First-principles data

| crystal | case | functional | O–Ti bond length at the defect [Å] | total spin magnetic moment [μB] |
|---|---|---|---|---|
| 2H-molybdenum disulfide | nearest-neighbor O_S–Ti_Mo pair, 2H polytype, at the measured lattice, charge 0, Cs symmetry | r²SCAN | 1.990 | 0 |